Simulation summary

Q: What does DFT (PBEsol) give for LaPdGeP (space group P4/nmm)?
A: The elastic constant C33 is 162.0 GPa, the elastic constant C44 is 30.90 GPa, the Poisson's ratio (Hill average) is 0.315, the longitudinal speed of sound in a polycrystal is 4.475 km/s, the transverse speed of sound in a polycrystal is 2.327 km/s and the elastic Debye temperature is 282.4 K.